Calculated properties

According to CCSD(T)//ωB97X-D3(BJ), gas-phase SiHCl₃ activation by RhCl(CO)₂ through oxidative addition to yield RhH(SiCl₃)Cl(CO)₂ (remark: the same calculation in ωB97M-V missed its lab check on transition metals' reaction enthalpies) has a reaction enthalpy at 298 K of -96.7 kJ/mol.